clean W(110) vs. a-Si3N4 bearing 4.3 NH2/nm² and 4.3 NH/nm², initial uptake of HfI4 after the inhibitor acetylacetone (enol) (100 Pa; a layer with a one-molecule gap in each cell wherever it stays), precursor at 10 Pa by transition-state theory on r2SCAN+rVV10 (no better than guessing on published processes) (remark: this method missed its lab check on sticking probabilities; first steps on ideal surfaces, not a film's selectivity; one patch of a glass that a learned potential made; the slab has a lower form; this approach missed its lab check on selectivity; uptake on Si3N4 may be too high; uptake on W(110) may be too high) -> log10 of the uptake rate on W(110) over that on Si3N4 (150 °C) 0.0, log10 of the uptake rate on W(110) over that on Si3N4 (250 °C) 0.0, log10 of the uptake rate on W(110) over that on Si3N4 (350 °C) 0.0